Simulation summary

Neutral tantalum on the titanium site (Ta_{Ti}) in hexagonal Si2 Ta1 Ti1 (No. 187) (36-atom cell, from the pure elements) was studied in optB88-vdW (remark: doubtful: it includes the strain energy of another functional's geometry), where its defect formation enthalpy ΔHf equals 0.43 eV.